DFT results

When Fe substituting for Co in CoPtGeSi [Pmc21] (1 in 8) is calculated with optPBE-vdW, the density of states within about 0.4 eV of the Fermi level is 0.322 states/eV per atom.